According to HSE06-D3(BJ)//r2SCAN+rVV10, the reaction O-Mn(C5H5)* + NH3 → O-Mn(NH2)* + CpH (co-reactant's ligand exchange; following O-H* + MnCp2 → O-Mn(C5H5)* + CpH; the grafted Mn is bonded to one O and one OH of the surface) on α-cristobalite SiO2(101) with 4.9 single silanols per nm² (1.63 nm² cell) (remark: r2SCAN+rVV10 missed its lab check on barriers; the reference surface isn't in its lowest form) has a transition-state energy relative to the adsorbed state of 1.38 eV, a saddle-point energy relative to the separated reactants of 0.39 eV, an energy barrier of the reverse surface reaction, from adsorbed products of 0.51 eV and an overall reaction barrier, maximum energy rise from any state to a subsequent state, including product desorption of 1.49 eV.

According to binary-encounter-Bethe (BEB) theory on G0W0 levels//ωB97X-D3(BJ), gaseous GaPhCl2 (name: dichloro(phenyl)gallium) (remark: not checked against measurements) has a total electron ionization cross section at 10 eV of 0.0758 Å², a total electron ionization cross section at 12 eV of 0.844 Å², a total electron ionization cross section at 15 eV of 3.61 Å², a total electron ionization cross section at 20 eV of 8.82 Å², a total electron ionization cross section at 30 eV of 16.0 Å² and a total electron ionization cross section at 50 eV of 21.7 Å².

At the HSE06 on r2SCAN+rVV10 geometries level, Sn-substituted Pca2₁ Hf0.5Zr0.5O2, 6.25% of cation sites ((111) film, +2% biaxial strain, one Hf15Zr15Sn2O64 SQS) (remark: not checked against measurements) shows a computed VBM–CBM gap (counting any defect levels) of 5.43 eV.

According to r2SCAN with half a core hole, an O atom (neighbours Ga at 1.79 Å (which has 4 O), Zn at 1.96 Å (4 O), Zn at 1.99 Å (4 O), Zn at 2.38 Å (5 O)) in amorphous Ga-Zn oxide (Ga:Zn = 5:1) (defect-free, quenched sample 6, 1 eV broadening, energy scale calibrated to ZnO's measured peak) (remark: not checked against measurements; a learned potential made the glass) has an O K-edge σ_abs at peak 1 of 2 of 1.14 Mb and an O K-edge XAS peak cross-section (peak 2 of 2) of 1.11 Mb.

At the rev-vdW-DF2//r2SCAN+rVV10 level, the removal of one surface atom as SiBr4(g) on initially clean β-Si3N4(10-10) with 2.3 N/nm² replaced by Br (3 Br per N) (lateral cell area of 1.32 nm²) (remark: not checked against measurements; a rebuilt layer, which a real surface needn't reach; an upper bound) shows an energy of removal at the most favourable site found, using surface ligands where any are needed of 6.30 eV.

According to r2SCAN+rVV10, a single Na atom on unsupported pristine trigonal-prismatic (1H) monolayer WSe2 at 4% equibiaxial tensile strain (at its final position after adsorption) (remark: this method missed its lab check) has an atom–sheet distance, measured from the sheet's mid-plane of 3.65 Å.

At the PBEsol level, Ba(C) in diamond (carbon) (q = -2) (remark: from a small supercell, whose images affect the defect strongly) shows a diagonal element of the isotropic on-site force-constant matrix of Ba of 34.2 eV/Å².

At the optB88-vdW on rev-vdW-DF2 geometries level, an ordered monolayer of the carboxylic acid C11H5F17O2 (R-COOH → RCOO* + ½ H2, R = 1H,1H,2H,2H-perfluorodecyl) on pristine (110) facet of W (surface density 3.54 molecules per nm², 1 in each cell) (remark: this kind of calculation missed its lab check; such changes were mostly too negative; noisy by about 0.05 eV; a carboxylate has bent over, and binds through its carbon too) shows a work function change upon coating of 0.64 eV.

At the r2SCAN level, a Ga atom (bonded to 5 O; 3.90 Å from the defect) at interstitial H (charge +1; as a hydroxyl; nearest metals Ga at 2.3 Å, Zn at 2.4 Å, Zn at 2.5 Å, Ga at 2.7 Å and Ga at 2.8 Å) in a-Ga-Zn-O (cation ratio Ga:Zn = 1:1) (remark: not checked against measurements; a learned potential made the glass; without the cell's charged background, about 0.2 eV higher per unit of positive charge; with the core hole its sign may differ) shows an initial-state chemical shift of the Ga 1s binding energy from its mean in the defect-free film of 0.07 eV and an initial-state Ga 1s core-level binding energy shift relative to the same atom in the defect-free structure of 0.06 eV.

At the PBEsol + non-self-consistent spin-orbit coupling on rescaled r2SCAN geometries level, a freestanding (110) thin film (t = 0.62 nm) of cubic OsSi (osmium monosilicide) in No. 221 (number of atomic layers: 3, T: 300 K, transport axis: [1-10]) (remark: not checked against measurements) shows a ballistic conductance per unit width of 5.49 G₀/nm, an area-normalized ballistic conductance of 0.682 ×10¹⁵ S/m², a ratio of ballistic conductance per cross-sectional area to that of the bulk of 1.99 and a conductivity ratio σ/σ_bulk assuming equal, constant relaxation times of 1.28.

At the PBEsol level, migration of the S(N)–Va(N) pair in c-boron nitride (path: the lowest for long-range travel, charge +2) (remark: the pair may not be bound; not checked against measurements) shows an E_mig of 6.97 eV, a volume of migration, defined as +∂E_m/∂p of 3.2 Å³, a rate of change of the diffusion barrier with equibiaxial tensile strain in the (001) plane, lowest value over orientations of -347 meV/%, a biaxial strain sensitivity of the activation energy for migration, (001) plane, tension positive, signed maximum over orientations of 239 meV/%, a minimum strain derivative of the migration barrier over orientations, uniaxial stress along [110] (tensile strain positive) of -238 meV/% and a highest change in migration barrier per unit tensile strain over all orientations, uniaxial stress along [110] of 163 meV/%.

According to HSE06, interstitial H near the amorphous SiO2/β-Ga2O3(010) interface (0.0 Å into the β-Ga2O3 from interface 2, bonded to 1 O at charge +1, bonded to 1 Ga at charge -1) (remark: one site in one model; one charge is only metastable; the H stays a proton, with its electrons on the stack's own atoms; this method missed its lab check; includes rebonding) has a configuration coordinate displacement ΔQ for the 0/-1 transition of 5.6 amu^½ Å.

At the binary-encounter-Bethe (BEB) theory on G0W0 levels//ωB97X-D3(BJ) level, gaseous Zr(SH)3 (name: tris(sulfanyl)zirconium) (remark: not checked against measurements) shows a rate coefficient for ionization by electron impact (Maxwell–Boltzmann distribution, k_BT_e = 2 eV) of 9.7e-16 m³/s, a rate coefficient for ionization by electron impact (Maxwell–Boltzmann distribution, k_BT_e = 3 eV) of 6.5e-15 m³/s, a rate coefficient for ionization by electron impact (Maxwell–Boltzmann distribution, k_BT_e = 5 eV) of 3.5e-14 m³/s and a rate coefficient for ionization by electron impact (Maxwell–Boltzmann distribution, k_BT_e = 10 eV) of 1.6e-13 m³/s.

At the optB88-vdW//rev-vdW-DF2 level, SiH3SiH2 on F-precovered Ru(0001) (11.8 F/nm²) (simulation cell of 1.02 nm² in the surface plane) (remark: the same calculation in rev-vdW-DF2 missed its lab check on clean surfaces; an adsorbed state may be short-lived) shows a formation energy (reference species: SiH4(g), H2(g)) of -1.24 eV.

At the HSE06 (partly with r2SCAN force constants) + T-matrix level, As(O) in cubic MgO (magnesia) in No. 225 (q = -1) (remark: not checked against measurements; the defect's scattering is probably a little low; a charged defect's resonance can depend on the cell's size) shows a lowest resonant phonon-scattering frequency, sharp or broad, from the scattering phase shifts of 4.6 THz.

At the PBEsol ΔSCF on r2SCAN+rVV10 geometries level, a surface Ti atom (bonded to 5 O, and to F of the adsorbate; 0.8 Å below the adsorbate-free surface's top heavy atom; one of 2 alike) beside intact adsorbed hexafluorobutadiene on pristine (101) facet of anatase TiO2 (adsorption density 0.86 nm⁻²) (remark: its lab check passed, but had no case like this; its calibration, in a metal, may not carry over; at best metastable, as a reacted form is lower; less sure, as electrons probably drifted into a level that the hole pulls down; less sure for a transition metal in a compound) shows a Ti 2p3/2 core ionization energy (relative to the vacuum level of the surface with no adsorbate, calibrated using one experimental peak) of 462.90 eV.